| Compound | Symmetry | Case | Method | Remark | Net spin on the atom (in its Voronoi cell) [electrons] |
|---|---|---|---|---|---|
| 4H-SiC | P63mc | N on C's site next to S on C's site, 4H polytype, charge 0, spin 1/2, on the hexagonal site of C and the quasi-cubic site of C, about Cs symmetry, nucleus: C with 4 Si at 1.84 to 1.89 Å, 1.84 Å from the atom with the most spin | PBEsol on HSE06 geometries | probably depends on the cell's size | 0.029 |
| baddeleyite-type HfO2 | - | N–Zr defect pair (NO–ZrHf), charge 0, spin 1/2, on the O site with 3 Hf at a mean 2.08 Å, about C1 symmetry, nucleus: Hf with 6 O at 2.04 to 2.23 Å and 1 N at 2.10 Å, 2.1 Å from the atom with the most spin | DD-PBE0 on HSE06 geometries | this charge is never the stable one | -0.002 |